DFT-PBE gives Cr3Pd7Au2 (space group No. 59) an a-axis lattice constant of 5.577 Å, a unit-cell parameter b of 13.72 Å and a cell length c of 4.845 Å.

DFT-PBE gives Ba2SrHfTi2O9 (space group No. 65) an a-axis lattice constant of 5.749 Å, a unit-cell parameter b of 17.21 Å, a cell length c of 4.086 Å, a ρ_calc of 6.412 g/cc and an average distance from each atom to its closest neighbor of 2.165 Å.